{"compound": "bare W(110) surface", "system": "reaction C5H13O2Si* + H2 → C5H14O2Si + H* at a full inhibitor layer of trimethoxy(propyl)silane (bound by Si(nPr)(OMe)3 → SiC5H13O2* + CH2O* + ½ H2; 2.0 per nm²), 1.48 nm² surface unit cell", "method": "RPBE//r2SCAN+rVV10", "remark": "r2SCAN+rVV10 missed its lab check on layers' densities and losses; the reference surface relaxed to a lower form", "reaction energy (from the separated reactants to the adsorbed products) [eV]": 0.33, "reaction energy (from the separated reactants to the separated products) [eV]": -0.95, "desorption energy of the gaseous product [eV]": -1.28}
{"compound": "near-interfacial (V_In + 3 H) defect in the a-Al2O3/bixbyite In2O3(001) heterostructure", "system": "in bixbyite In2O3, 3.7 Å from interface 1", "method": "HISS", "remark": "one site in one model; not checked against measurements", "passivation reaction energy (negative if exothermic) exchanging atoms with H2 molecules (Fermi level at mid-gap of bixbyite In2O3) [eV]": -8.47}
{"compound": "gas-phase reaction Y(triaz)3 → Y(triaz)2 + triaz", "system": "triaz: 1,3-diisopropyltriazenido", "method": "a collision-limit estimate on ωB97M(2)//PBE0-D3(BJ)", "remark": "not checked against measurements; the functionals disagree widely", "log10 of an upper bound on the high-pressure rate constant in s⁻¹ (200 °C)": -32.3, "log10 of an upper bound on the high-pressure rate constant in s⁻¹ (300 °C)": -22.5, "log10 of an upper bound on the high-pressure rate constant in s⁻¹ (400 °C)": -15.6}
{"compound": "the gas-phase reaction SiH2Me2 → SiHMe + CH4", "method": "CCSD(T)//PBE0-D3(BJ)", "remark": "the same calculation in ωB97M-V missed its lab check", "activation enthalpy at 298 K (one step) [kJ/mol]": 308.4}